Simulation summary

formula	space group	system	theory	result
Hg2MgSe3(100) surface	Imm2	terminated by Hg2MgSe3 over Hg2MgSe3	r2SCAN+rVV10	displacement of surface mercury atoms away from the middle of the slab -0.58 Å; displacement of surface magnesium atoms away from the middle of the slab -0.51 Å
SnTiO4(110) surface	I4_1md	terminated by 2 O over TiSn	r2SCAN meta-GGA	displacement of surface oxygen atoms away from the middle of the slab 0.08 Å
C15 Cr2Ti(311) surface	-	terminated by a half-occupied layer of Cr over Ti	r2SCAN meta-GGA	displacement of surface chromium atoms away from the middle of the slab -0.21 Å
ThCr2Si2-type PrNi2As2	I4/mmm	(001) surface, ending in half a plane of Pr over As	r2SCAN meta-GGA	displacement of surface praseodymium atoms away from the middle of the slab -0.39 Å
Zr4Fe4Si7	I4/mmm	(110) surface, ending in half a plane of Si over half a plane of Fe, half a plane of Si and 2 Si	r2SCAN meta-GGA	displacement of surface silicon atoms away from the middle of the slab -0.11 Å
ScRhAs	P-62m	(10-10) surface, ending in Sc over As	r2SCAN meta-GGA	displacement of surface scandium atoms away from the middle of the slab -0.15 Å
RbSb2(100) surface	C2/m	terminated by Rb over Sb	r2SCAN+rVV10	displacement of surface rubidium atoms away from the middle of the slab -0.25 Å
Ta3NiS6(0001) surface	P6_322	terminated by a half-occupied layer of Ni over 3 S	r2SCAN meta-GGA	displacement of surface nickel atoms away from the middle of the slab -0.48 Å
VO12S3(010) surface	P-1	terminated by O over O and O	r2SCAN+rVV10	displacement of surface oxygen atoms away from the middle of the slab 0.05 Å
CoZn13	C2/m	(110) surface, ending in Zn over 2 Zn	r2SCAN meta-GGA	displacement of surface zinc atoms away from the middle of the slab 0.06 Å
ZnPtC4N4(102) surface	P4_2/mcm	terminated by CN over CN and ZnPt	r2SCAN meta-GGA	displacement of surface nitrogen atoms away from the middle of the slab -0.85 Å; displacement of surface carbon atoms away from the middle of the slab -1.18 Å
CuSeO4·5H2O(01-1) surface	P-1	terminated by H (out of SeH) over OH (out of O2H), O (out of OH), H, H (out of OH), O (out of O2H), OH, Se (out of SeH) and H	r2SCAN+rVV10	displacement of surface hydrogen atoms away from the middle of the slab -0.04 Å
Pt5Ba(10-10) surface	P6/mmm	terminated by a half-occupied layer of BaPt over Pt	r2SCAN meta-GGA	displacement of surface platinum atoms away from the middle of the slab -0.22 Å; displacement of surface barium atoms away from the middle of the slab -0.20 Å
ordered Na0.5Li1.5Ge(100) surface	Pnma	terminated by Na over Li	r2SCAN meta-GGA	displacement of surface sodium atoms away from the middle of the slab -0.33 Å
WCa3O6(21-34) surface	R-3	terminated by Ca over CaO3	r2SCAN meta-GGA	displacement of surface calcium atoms away from the middle of the slab -0.22 Å
Heusler Co2TiSn	Fm-3m	(110) surface, ending in Co2TiSn over Co2TiSn	r2SCAN meta-GGA	displacement of surface cobalt atoms away from the middle of the slab -0.12 Å; displacement of surface titanium atoms away from the middle of the slab -0.09 Å; displacement of surface tin atoms away from the middle of the slab 0.21 Å
Y3LaO6(100) surface	Ia-3	terminated by a half-occupied layer of O over a half-occupied layer of Y, Y, 2 O, a half-occupied layer of O and 2 O	r2SCAN meta-GGA	displacement of surface oxygen atoms away from the middle of the slab -0.29 Å
RuScCa2O6(10-1) surface	P2_1/c	terminated by O over O and O	r2SCAN meta-GGA	displacement of surface oxygen atoms away from the middle of the slab -0.24 Å
NaCl-type HoSe(111) surface	-	terminated by a half-occupied layer of Se over Ho	r2SCAN meta-GGA	displacement of surface selenium atoms away from the middle of the slab -0.04 Å
WAs2(10-1) surface	C2/m	terminated by As over As and W	r2SCAN meta-GGA	displacement of surface arsenic atoms away from the middle of the slab -0.10 Å
Ru3CoY2(01-12) surface	R-3m	terminated by a half-occupied layer of CoRu over Y	r2SCAN meta-GGA	displacement of surface ruthenium atoms away from the middle of the slab -0.33 Å; displacement of surface cobalt atoms away from the middle of the slab -0.26 Å
Sn4As3	R-3m	(10-11) surface, ending in As over Sn, Sn, As and Sn	r2SCAN+rVV10	displacement of surface arsenic atoms away from the middle of the slab -0.05 Å
PtSi(110) surface	P4/nmm	terminated by PtSi over PtSi	r2SCAN meta-GGA	displacement of surface platinum atoms away from the middle of the slab 0.03 Å; displacement of surface silicon atoms away from the middle of the slab 0.01 Å
RhNbSi(001) surface	Pnma	terminated by Nb over Si	r2SCAN meta-GGA	displacement of surface niobium atoms away from the middle of the slab -0.22 Å